DFT results

With r²SCAN+rVV10, we obtain for Rb$_2$S$_3$(100) with an InNbO$_4$(110) overlayer a W$_{sep}$ of 0.74 J/m², a minimum distance across the interface d$_{min}$ of 2.42 Å and an interface dipole of -0.52 eV.
Calculations on a ScPdSb(110)/cubic GaN(110) heterostructure with r²SCAN+rVV10 with HSE06 band edges yield an E$_v$(film) - E$_v$(substrate) of 2.20 eV and an E$_c$(film) - E$_c$(substrate) of -0.40 eV.
Calculations on Pd$_5$In$_3$ on an InAlP$_2$(001) substrate with r²SCAN with HSE06 band edges (remark: this method failed its lab check) yield an electron injection barrier of 1.24 eV and a hole injection barrier of 1.00 eV.
With r²SCAN+rVV10 with HSE06 band edges, we obtain for I-42d MgSiAs2(001) on P-4m2 AlInAs2(001) [zincblende (100)], fit 2 (remark: not checked against measurements) an E$_v$(film) - E$_v$(substrate) of -0.17 eV and an E$_c$(film) - E$_c$(substrate) of 0.18 eV.
Calculations on an InGaAs$_2$ channel with an amorphous AlPO$_4$ dielectric with r²SCAN with hybrid band edges (remark: a learned potential made the glass; this method failed its lab check) yield a ΔE$_c$ (insulator relative to the semiconductor) of 4.843 eV and a ΔE$_v$ (hole barrier) of 3.701 eV.
Calculations on the junction between β-Ga$_2$O$_3$ and β-Ga$_{1.25}$Al$_{0.75}$O$_3$ (substrate: β-Al$_{0.5}$In$_{0.25}$Ga$_{1.25}$O$_3$(001)) with a dielectric-dependent hybrid + SOC yield an E$_c$(second layer) - E$_c$(first layer) of 0.619 eV, a calculated band gap of the first layer of 4.972 eV and a calculated band gap of the second layer of 5.611 eV.
Calculations on Fm-3m Ca(110) on Cm ScAl3N4(010) [wurtzite (11-20)] with r²SCAN+rVV10 yield a minimum distance across the interface d$_{min}$ of 2.19 Å and an interface dipole of -0.13 eV.
Calculations on Mg on InAs(001) with r2SCAN yield an areal energy density of the interface of -0.52 J/m².